{"compound": "α-quartz SiO2", "space_group": "#154", "system": "N_O defect", "method": "HSE06", "shortest N–Si bond length, q = +1 [Å]": 1.80, "off-center distance of the N dopant, charge state +1 [Å]": 0.16, "shortest N–Si bond length, q = 0 [Å]": 1.71, "off-center distance of the N dopant, charge state 0 [Å]": 0.12, "shortest N–Si bond length, q = -1 [Å]": 1.61, "off-center distance of the N dopant, charge state -1 [Å]": 0.21}